First-principles data

Crystal  Symmetry  Case  Functional  Remark  Result  experiment
amorphous multicomponent oxide with In, Ga and Zn cations in a mole ratio of 4:2:3  -  O atom (neighbours Ga at 1.88 Å (which has 4 O), In at 2.19 Å (5 O), In at 2.33 Å (6 O), In at 2.41 Å (6 O); 2.99 Å from the defect) at an O vacancy (charge +1; the missing O was bonded to 1 In and 2 Ga; nearest metals Ga at 1.8 Å, In at 1.9 Å, Ga at 2.9 Å, In at 3.0 Å and Zn at 3.3 Å)  r²SCAN  a learned potential made the glass; this form is never the stable one in HSE06  s-projected atomic spin population (PAW sphere) 0.003 electrons; p contribution to the atom's net spin in its projector augmented-wave (PAW) sphere 0.059 electrons  -
beta-Si3N4  P63/m  C on Si's site next to interstitial H, charge +1, C1 symmetry, atom: the defect's C, with 3 N as neighbours  r²SCAN  -  on-site force constant along the stiffest axis (all other atoms fixed) 53.2 eV/Å²; self-force constant along the middle principal axis with the rest of the lattice frozen 45.6 eV/Å²; on-site force constant along the softest direction (all other atoms fixed) 19.5 eV/Å²  -
CoSi  P213  -  RPBE on rescaled r2SCAN geometries  not checked against measurements  bulk ballistic conductance per unit area along [10-1] at 300 K 0.0755 ×10¹⁵ S/m²  -
AlN glass  -  one H2 molecule, at one cell's bottleneck, in a ring of 3 Al and 3 N atoms, centred 1.74 Å from the nearest atom of the undisturbed glass, closest contact H to N 1.70 Å  rev-vdW-DF2 on r2SCAN+rVV10 geometries  not checked against measurements; a learned potential made the glass; for the intact gas, which may also react with the glass  overall permeation barrier along the optimal minimum-energy path (MEP) through the glass, referenced to the isolated gas species 4.35 eV; diffusion barrier (highest point on the lowest-barrier path through the glass, relative to the lowest-energy site) 3.69 eV  -
Pca2₁ Hf0.5Zr0.5O2 with Sc on 12.5% and Nb on 12.5% of the cation sites  -  stress-free, one quasi-random Hf12Zr12Sc4Nb4O64 cell, uniform polarization reversal with oxygen crossing the cation planes, through Pbcm  DFT-LDA  not checked against measurements  barrier height for polarization switching 131.8 meV per formula unit; ΔE(reversed − initial), same dopant site occupancy 0.7 meV per formula unit; c-axis spontaneous polarization, half the polarization change on switching 66.4 μC/cm2  -
the reaction ring-C6* → chain-C6* on Si-terminated CoSi2(111)  -  chain-C6: a chain of bare carbon atoms, ring-C6: a ring of bare carbon atoms  r2SCAN+rVV10//rev-vdW-DF2  not checked against measurements; the surface itself rearranges  Δ_rE for separately adsorbed species -1.57 eV  -
clean Cu(111) single-crystal surface  -  ordered monolayer of the alkyne C10H18 (R-C≡CH → RCC* + ½ H2, R = octyl), 4.55 molecules per nm², 1 per cell  rev-vdW-DF2  -  number of gauche dihedrals in the tail chains 0 per cell; average number of bonds formed with the substrate 3 per molecule; average length of the bonds between the molecule's carbon and surface copper 2.05 Å  -
BaAg2As2  I4/mmm  r2SCAN structure  r²SCAN  -  product of bulk resistivity and electron mean free path for current along a, with constant mean free path 50.9 ×10⁻¹⁶ Ω m²; resistivity–mean free path product for transport along c, constant-λ approximation 26.5 ×10⁻¹⁶ Ω m²; resistivity × mean free path (constant MFP, based on direction-averaged conductivity) 39.0 ×10⁻¹⁶ Ω m²  -
amorphous multicomponent oxide with In, Ga and Zn cations in a mole ratio of 1:1:2  -  O atom (of a hydroxyl; neighbours Zn at 1.93 Å (which has 4 O), Zn at 2.05 Å (5 O), Zn at 2.06 Å (4 O); H at 0.984 Å; 0.98 Å from the defect) at interstitial H (charge +1; as a hydroxyl; nearest metals Zn at 2.3 Å, Zn at 2.6 Å, Zn at 2.6 Å, In at 2.7 Å and In at 2.8 Å)  r2SCAN with half a core hole  such values missed their lab check; a learned potential made the glass  O K-edge absorption onset shift relative to the same atom without the defect 2.08 eV; shift in the center of gravity of the O K-edge absorption relative to the same atom without the defect 1.44 eV  -
hydroxyl-covered (0001) face of alpha-Al2O3 bearing 15.3 bridged OH groups per square nanometre  -  surface O atom (bonded to H and Al, and to Al of the adsorbate; donating 2 H bonds to O; 0.3 Å above the adsorbate-free surface's top heavy atom) beside intact adsorbed AlCl3, coverage 0.73 per nm²  r2SCAN on r2SCAN+rVV10 geometries  -  Bader charge on O in the ground state -1.56 e; final-state Bader charge of O, including the core-hole charge -0.95 e  -
amorphous multicomponent oxide with In, Ga and Zn cations in a mole ratio of 1:3:2  -  O atom (bonded to 2 Ga and 1 Zn at 1.83 to 2.17 Å), defect-free, quenched sample 2  r2SCAN with semicore states  such values missed their lab check; a learned potential made the glass  ¹⁷O quadrupolar coupling constant C_Q 4.18 MHz  -
the reaction SiHBr* → SiBr* + H* on Si-terminated C54-TiSi2(111)  -  -  harmonic transition-state theory on RPBE//rev-vdW-DF2  -  log10 k_f(200 °C) in s⁻¹ 6.2; log10 k_f(300 °C) in s⁻¹ 7.4; log10 k_f(400 °C) in s⁻¹ 8.3; log10 of the backward rate constant in site⁻¹ s⁻¹ at 300 °C and unit coverages 9.3  -
gas-phase dissociation PH2(SMe) → PH(SMe) + H  -  -  ωB97M-V//ωB97X-D3(BJ)  not checked against measurements  bond dissociation energy at 0 K 3.16 eV  -
methylated amorphous SiO2 (a model of SiOCH), with 2.8 Si-CH3 and 1.4 OH per nm²  -  reaction ethanedithiol → C2H5S2* + H* (by S-H scission, opening one of the surface's Si-O bonds; ethanedithiol = 1,2-ethanedithiol), 1.45 nm² cell, gas at 10 Pa  transition-state theory on r2SCAN+rVV10  this method missed its lab check on sticking probabilities; one patch of a glass that a learned potential made; the slab may have a lower form  activation energy for reaction out of the adsorbed state from the Arrhenius equation at 250 °C 1.38 eV; log10 of the pre-exponential factor for the reaction from the adsorbed state in s⁻¹ at 250 °C 11.8; lg(k/s⁻¹) for the reaction starting from the adsorbed state, 250 °C -1.5; log10 of the back-reaction rate constant in s⁻¹ at 250 °C 4.2; log10 of the site-normalized forward reaction rate in s⁻¹ at 250 °C, treating the reaction as irreversible -6.9  -
NbI5  P-1  -  optB88-vdW//rev-vdW-DF2  has imaginary modes; on a k-mesh that can miss the band edges  computed band gap 0.71 eV  NbI5 (phase not stated): band gap 1.0 eV
Si–Zr pair (neutral atoms, isolated)  -  lowest electronic state found, head-on collision, by centre-of-mass energy  scalar-relativistic r2SCAN  not checked against measurements  turning-point distance for a collision energy of 300 eV 0.755 Å; turning-point distance for a collision energy of 1000 eV 0.517 Å; turning-point distance for a collision energy of 3000 eV 0.343 Å  -
In2O3 in the amorphous phase  -  O atom (bonded to 4 In; 3.58 Å from the defect) at interstitial H (charge +1; as a hydroxyl; nearest metals In at 2.9 Å, In at 2.9 Å, In at 2.9 Å, In at 3.1 Å and In at 3.1 Å)  LAK on r2SCAN geometries  such values missed their lab check; a learned potential made the glass  ¹⁷O quadrupolar coupling constant C_Q -1.78 MHz  -
Mo monomer on bare TiN(100)  -  -  transition-state theory on RPBE with r2SCAN+rVV10's prefactor  the same calculation in r2SCAN+rVV10 missed its lab check on barriers; the program warned about an electronic state; functionals disagree on its spin  rate constant k_hop(25 °C) per path, easiest direction 440000 s⁻¹; rate constant k_hop(100 °C) per path, easiest direction 9.1e+06 s⁻¹; rate constant k_hop(250 °C) per path, easiest direction 2.8e+08 s⁻¹; rate constant k_hop(400 °C) per path, easiest direction 1.9e+09 s⁻¹  -
amorphous InGaZnO4 with a low mass density of 4.75 g cm⁻³  -  O atom (of a hydroxyl; neighbours Ga at 1.97 Å (which has 4 O), In at 2.24 Å (5 O), Zn at 2.31 Å (5 O); H at 0.966 Å; 0.97 Å from the defect) at interstitial H (charge +1; as a hydroxyl; nearest metals Ga at 2.4 Å, In at 2.6 Å, Zn at 2.8 Å, Ga at 3.2 Å and Zn at 3.3 Å)  r²SCAN  not checked against measurements; a learned potential made the glass; without the cell's charged background, about 0.2 eV higher per unit of positive charge; with the core hole its sign may differ  initial-state contribution to the O 1s binding energy shift from the average over O atoms in the defect-free film 1.13 eV; O 1s binding energy shift in the initial-state approximation, relative to the same atom without the defect 2.09 eV  -
bare Ru(0001) versus hydroxylated monoclinic ZrO2(-111), with 4.5 bridging OH per nm²  -  initial uptake of bis(ethylcyclopentadienyl)ruthenium after the inhibitor aniline (100 Pa; a layer with a one-molecule gap in each cell wherever it stays), precursor at 10 Pa  transition-state theory on r2SCAN+rVV10 (no better than guessing on published processes)  this method missed its lab check on sticking probabilities; first steps on ideal surfaces, not a film's selectivity; this approach missed its lab check on selectivity; uptake on Ru(0001) may be too high  log10 uptake rate on Ru(0001) minus log10 uptake rate on ZrO2 at 150 °C 20.4  -
rock-salt-structured MgO with Mg-site Ca substitution (2 in 16 f.u.)  -  one quasi-random cell, stress-free, space group Fmmm, pseudocubic axes a ≤ b ≤ c  DFT-LDA  the same calculation in r2SCAN+rVV10 missed its lab check  soft phonon frequency for polarization along a 321 1/cm; ω_soft (E ∥ b) 321 1/cm; polar soft-mode frequency ω_SM along c 265 1/cm; fractional soft-mode contribution to ε_ion along a 0.12; fraction of the b-axis ionic permittivity due to the soft mode 0.12; soft-mode share of the c-axis lattice permittivity 0.11  -
gas-phase dissociation S2F2⁻ → SF⁻ + SF  -  parent molecule: disulfur difluoride  ωB97M-V//ωB97X-D3(BJ)  not checked against measurements  D(0 K) 2.27 eV  -
gaseous TaOCl  -  name: chlorooxotantalum  r2SCAN-D4//ωB97X-D3(BJ)  not checked against measurements  VDE (anion) 1.84 eV  -
Si(100) 2×1 with both atoms of every dimer bearing one H  -  etch step (*Si)2(*SiH)SiH + H2O(g) + H2O(g) → (*Si)2SiH(OH) + *SiH2 + H2O(g) (H2O breaking the Si-Si dimer bond, with a second H2O as the proton's relay), 1.18 nm² cell  HSE06-D3(BJ)//r2SCAN+rVV10  r2SCAN+rVV10 missed its lab check on barriers  activation energy from the adsorbed state 1.15 eV; energy of the transition state relative to the isolated reactants 0.64 eV; activation energy of the reverse reaction, measured from the adsorbed products 1.60 eV  -
silicon-doped wurtzite AlN (6.25% of the cation sites) with 2.08% compensating cation vacancies  -  stress-free, one quasi-random Al44Si3N48 cell  GGA-PBEsol  the same calculation in r2SCAN+rVV10 missed its lab check  ε_∞,⊥ 4.56; electronic contribution-only relative permittivity ε_∞,33, 3 ∥ c 4.78  -
transformation of HF plus GeH(SiH3)3 into GeF(SiH3)3 plus H2 under aqueous conditions  -  undissociated molecules at 1 mol/L in pure water, no explicit solvent  LC-ωPBE-D3(BJ)/SMD//B3LYP-D4  checked against only a few measurements; the continuum hydrates HF too weakly  change in Gibbs energy on reaction at 25 °C -8.9 kJ/mol  -
a vacancy of S in free-standing monolayer WS2 (2H) under 2% biaxial compression  -  -  r2SCAN+rVV10  such values missed their lab check  (0/-) thermodynamic transition level above the valence band edge 1.86 eV; (0/-) thermodynamic transition level below the conduction band edge 0.24 eV; charge-state transition energy E(0/-1) on the absolute vacuum scale -4.00 eV  -
second transition state in the aqueous cleavage of the Si-Si bond of Si(SiH3)2(OH)-SiH3 (a cluster model of silicon) by HF  -  6 further explicit waters, etchant at 1 mol/L, associative path; at this point: Si-Si breaks  B3LYP-D4/C-PCM  -  Si(central)–Si(leaving) bond length 3.603 Å; magnitude of the imaginary vibrational frequency 46 1/cm  -
O2-on-Se defect in unsupported monolayer InSe  -  -  HSE  -  most stable charge state for E_F at midgap 0.00 e; single stable charge state 0.00 e  -
MoO2 adsorbed on Si-terminated tetragonal MoSi2(112)  -  -  RPBE//rev-vdW-DF2  the same calculation in rev-vdW-DF2 missed its lab check on binding energies  free energy of adsorption with harmonic vibrational contributions at 200 °C and 10 Pa -3.55 eV; free energy of adsorption with harmonic vibrational contributions at 300 °C and 10 Pa -3.26 eV; free energy of adsorption with harmonic vibrational contributions at 400 °C and 10 Pa -2.97 eV  -
the aqueous equilibrium [Ti(OH)4(H2O)2] + C3H4O4 ⇌ [TiO(C3H2O4)(H2O)3] + 2 H2O  -  ligand, in any protonation state: malonate  ωB97M-V/SMD//B3LYP-D4 with 12 explicit outer waters plus a DLPNO-CCSD(T) correction found without them  not checked against measurements, and ωB97M-V/SMD's mean absolute error on binding constants is 1.8 log units  log K at 25 °C 18.4  -
[Cu(C2H8N2)(H2O)]⁺(aq)  -  distorted trigonal planar, singlet, ligand bound by 2 amine N; ligand, in any protonation state: ethylenediamine  ωB97M-V/SMD//B3LYP-D4 with no outer waters  -  lowest Wiberg bond order from Cu to the ligand's amine N 0.16; highest Wiberg bond order from Cu to the ligand's amine N 0.17; WBI(Cu–OH₂) 0.16  -